DFT results

* a-InGaZnO4 (cooling rate 3 K/ps), O atom (neighbours Ga at 1.82 Å (which has 4 O), Zn at 1.92 Å (4 O), Zn at 1.99 Å (4 O); 2.47 Å from the defect) at interstitial H (charge -1; as H on metal; nearest metals Zn at 1.7 Å, In at 2.0 Å, Ga at 2.4 Å, Zn at 3.0 Å and Ga at 3.1 Å): HSE06 on r2SCAN geometries (remark: such values missed their lab check; a learned potential made the glass; usually not the lowest form at this charge) ¹⁷O quadrupole coupling C_Q (eQV_zz/h) 4.90 MHz, electric field gradient asymmetry parameter 0.38